Calculated properties

crystal	space group	functional	remark	specific surface energy [J m-2]
tetragonal AgGa2AsSe2(001) surface	I-4m2	r2SCAN	may be polar	0.99
orthorhombic Ca3Bi4(113) surface	Cmcm	r2SCAN	perhaps lowered by a distortion	0.39
orthorhombic Sr2Cu5Al5(031) surface	Amm2	r2SCAN	-	1.15
orthorhombic Ti8Rh7Al15(011) surface	Imm2	r2SCAN	-	2.08